First-principles data

formula	space group	functional	absorption of a small sphere in water (400 to 700 nm) [μm²/μm³]	absorption of a small sphere in water (700 to 1350 nm) [μm²/μm³]
Ag<sub>9</sub>Al<sub>2</sub>Sr	No. 141	r²SCAN	30	1.6
As<sub>2</sub>BaHgK<sub>2</sub>	No. 26	r2SCAN+rVV10	13	2.2
CaYPd6	P4/mmm	r²SCAN	13	6.0
NSb<sub>2</sub>Zr<sub>6</sub>	No. 12	r²SCAN	16	4.8
CaMgPt	No. 189	r²SCAN	28	5.4
AlPt<sub>4</sub>Sc<sub>2</sub>Si<sub>3</sub>	No. 115	r²SCAN	16	7.4
CuRh<sub>2</sub>Zn	No. 12	r²SCAN	16	3.2
NSnTi<sub>2</sub>	No. 160	r²SCAN	14	6.4
Ga<sub>2</sub>Ir<sub>2</sub>Sc	No. 127	r²SCAN	17	6.6
Pd8TeSe2	C2/m	r²SCAN	19	5.8
tetragonal strontium chromite	No. 123	r2SCAN+U	6.9	9.9
AuBaGaMg<sub>2</sub>	No. 107	r²SCAN	22	4.8
BiSe<sub>3</sub>Si<sub>2</sub>Y<sub>6</sub>	No. 12	r2SCAN+rVV10	14	5.3
HfNi<sub>2</sub>Zn<sub>3</sub>	No. 191	r²SCAN	17	5.2
Co<sub>4</sub>RuZr<sub>5</sub>	No. 123	r²SCAN	10	6.7
Pd<sub>4</sub>Pt<sub>2</sub>Sr	No. 139	r²SCAN	20	5.5
Sn<sub>2</sub>ZnZr<sub>6</sub>	No. 189	r²SCAN	16	4.6
Cu<sub>3</sub>Pd<sub>12</sub>Ti	No. 123	r²SCAN	14	3.4
MgSSc<sub>2</sub>	No. 166	r²SCAN	23	7.6
Au<sub>3</sub>Mg<sub>4</sub>Pt<sub>2</sub>	No. 12	r²SCAN	22	3.5
MgNiAu6	P4/mmm	r²SCAN	24	3.3
HfScTi	No. 63	r²SCAN	14	5.2
La2YSn7	Cmmm	r²SCAN	13	3.8
AlCSc<sub>2</sub>Sn	No. 123	r²SCAN	13	6.0
Ca<sub>2</sub>GaZn	No. 123	r²SCAN	28	5.6
MgCo4P2	P42/mnm	r²SCAN	17	3.9
Ag<sub>12</sub>Sr	No. 139	r²SCAN	47	1.6
La<sub>7</sub>Sb	No. 225	r²SCAN	18	2.8
La<sub>4</sub>O<sub>4</sub>Sb<sub>3</sub>	No. 38	r²SCAN	8.3	12
Al<sub>7</sub>Cu<sub>2</sub>La<sub>3</sub>	No. 166	r²SCAN	12	3.5
Ba3Pd4In2	C2/m	r²SCAN	22	7.3
GaSi<sub>2</sub>Y<sub>6</sub>	No. 71	r²SCAN	16	4.9